Simulation summary

We ran r²SCAN on Hf3TaMn3Fe5 (P3m1) and found that its magnetic moment on the tantalum atom is -0.81 μ_B and its magnetic moment on the manganese atom is 2.35 μ_B. When A15 SnZr3 (Pm-3n) is calculated with r²SCAN, the avg. Bader vol. (Zr) is 19.7 Å3 and the avg. Bader vol. (Sn) is 30.5 Å3. When double perovskite LiNd2O6Os is calculated with r²SCAN, the elastic modulus c11 is 204 GPa, the elastic modulus c12 is 91.5 GPa, the elastic modulus c13 is 88.4 GPa, the elastic modulus c22 is 152 GPa, the elastic modulus c23 is 97.1 GPa and the elastic modulus c33 is 212 GPa. When LaPt2Zn (R-3m) is calculated with r²SCAN, the ratio of absorption cross-section to particle volume for a small sphere suspended in water at wavelengths of 400 to 700 nm is 15 μm²/μm³ and the ratio of absorption cross-section to particle volume for a small sphere suspended in water at wavelengths of 700 to 1350 nm is 6.0 μm²/μm³. We ran r²SCAN on Ba2SrAg2 (P4/mbm) and found that its partial DOS of Ba 5d states at E_F per eV and Ba atom is 0.72, its partial DOS of Sr 4d states at E_F per eV and Sr atom is 0.73 and its partial DOS of Ag 4d states at E_F per eV and Ag atom is 0.022. We ran r²SCAN on ScRuCuIn intermetallic (Pmmm) and found that its principal component of the electric field gradient at the scandium site is 2.48 ×10²¹ V/m², its EFG asymmetry parameter η at the Sc site is 0.64, its Sc quadrupolar coupling constant C_Q (absolute value) is 13.2 MHz, its position of the highest-frequency peak in the scandium NQR spectrum is 2.71 MHz, its principal component of the electric field gradient at the ruthenium site is 10.4 ×10²¹ V/m² and its EFG asymmetry parameter η at the Ru site is 0.46. When the lithium tungsten oxide Li3WO4 (P-1) is calculated with r2SCAN+U, the average electron effective mass is 3.00 mₑ. We ran r2SCAN+rVV10 on ordered SrTe0.5Se2.5 (P21212) and found that its average electron effective mass is 0.45 mₑ.